Calculated properties

| crystal | symmetry | system | method | remark | result |
|---|---|---|---|---|---|
| WMoRu5Ag | Amm2 | - | r²SCAN+D3(BJ)-ATM | - | cell volume per atom 14.2 Å³/atom |
| TaNbAgS4 | P3m1 | - | HSE06+D3(BJ) | - | density of electronic states g(E) within roughly 0.2 eV on either side of the Fermi level 0.297 states/eV per atom |
| Ta5WCN5 | Pm | F substituting for N (site 1 of 5), 1 in 10 | r2SCAN | - | ΔE_sub 1.66 eV |
| TlCdSbBr6 | P312 | (11-20) surface, 14.3 Å film | HSE06 | - | ionization potential 7.08 eV |
| Mn3Co2Pt3Ni4 | P4mm | - | TASK | - | density of electronic states g(E) within roughly 0.4 eV on either side of the Fermi level 0.652 states/eV per atom; spin polarization near E_F -50.67 %; largest local spin magnetic moment μ_spin 4.084 μB |
| Pb3S2Br2 | C2/m | - | r2SCAN | - | formation energy -0.89 eV/atom |
| D011 NiAl3 | - | Pt_Ni, 1 in 8 | MS1 | - | density of electronic states g(E) within roughly 0.4 eV on either side of the Fermi level 0.279 states/eV per atom |
| BaBiBS4 | P-1 | Zn substituting for B, 1 in 6 | LDA | doubtful: it includes the strain energy of another functional's geometry | ΔE_sub 1.51 eV |
| Sc2SbTe | P4/mmm | Se_Te, 1 in 8 | r2SCAN | - | ΔE_sub -0.95 eV |
| Au4Ga3Sn3 | P3m1 | neutral Au vacancy (site 4 of 4), 40-atom cell, from the pure elements | PBEsol | doubtful | defect formation enthalpy ΔH_f 0.86 eV |
| NiAg8 | I4/mmm | - | PBEsol | - | density of electronic states g(E) within roughly 0.2 eV on either side of the Fermi level 0.335 states/eV per atom; Hill-averaged shear modulus G_H 38.68 GPa; aggregate Young's modulus Y (VRH) 105.3 GPa; elastic constant C11 186.1 GPa; elastic constant C12 78.62 GPa; elastic constant C13 115.1 GPa |
| CaHfIr | P4/nmm | (100) surface, 9.0 Å film | PBEsol | - | vacuum work function 3.34 eV |
| Tl2HgSe2 | Pbam | - | N12 | - | cell volume per atom 32.2 Å³/atom |
| Co2PtCu2 (1 1 0) surface | Immm | 8.4 Å film | r2SCAN | - | average nearest-neighbour interatomic distance 2.480 Å; z_max − z_min of the slab's atomic positions 6.490 Å; smallest interatomic separation 2.437 Å |
| Rh2Al5 | P63/mmc | Cd_Al (next to 6 Al and 6 Rh), 1 in 20 | r2SCAN | - | length of lattice vector a 7.949 Å; length of lattice vector c 7.892 Å; ⟨d_NN⟩ (dopant site, 12-fold coordination) 2.732 Å; per-atom volume change ΔV/V_0 2.008 % |
| V2Se | P4/nmm | Te_Se, 1 in 8 | rVV10 | - | ΔE_sub 0.96 eV |
| Cu2InAlO4 | P2/m | N_O (next to 1 Al, 1 Cu and 2 In), 1 in 16 | r2SCAN | - | ΔE_sub 4.14 eV |
| K3F2Br | Immm | (100) surface, 6.4 Å film | HSEsol | - | calculated minimum direct energy gap 4.259 eV |
| Cs2TeCl4Br2 | I4/mmm | - | HSE06 | - | cell volume per atom 36.2 Å³/atom |
| TaRh2Zn (1 0 0) surface | I4/mmm | 4.1 Å film | PBEsol | - | density of electronic states g(E) within roughly 0.2 eV on either side of the Fermi level 0.826 states/eV per atom |
| HfSnS2Te2 | P3m1 | Bi_Te (site 4 of 4), 1 in 12 | r²SCAN+D3(BJ)+SOC | - | density of electronic states g(E) within roughly 0.4 eV on either side of the Fermi level 0.307 states/eV per atom |
| Cs2ScCoBr6 | P-3m1 | (10-10) surface, 6.6 Å film | MACE-MPA-0+D3(BJ) (machine-learned potential) | - | surface energy 0.19 J/m² |
| Rb2KRhCl6 | P-3m1 | - | PBEsol | without LO-TO splitting | top zone-centre optical mode 320 cm-1 |
| CsLiTlBi | R3m | Sb_Bi, 1 in 8 | r2SCAN | - | ΔE_sub -0.23 eV |